Simulation summary

Within r2SCAN, Al at the coincidence boundary between Mo (110) and Ti (0001) (most stable site, one solute atom per 1.05 nm², matched at 15:14 surface cells, rotated by 0.4°, Ti strained by 1.4% and -0.6%) (remark: an idealized interface, with no sites tried inside the Ti; the partner has distorted; a lower, rearranged form isn't counted) is found to have a shortest Al-Ti distance from the solute of 2.68 Å, a shortest Al-Mo distance from the solute of 2.69 Å, a Hirshfeld magnetic moment of the Al solute of 0.01 μB and a Voronoi volume of the Al solute of 16.3 Å³.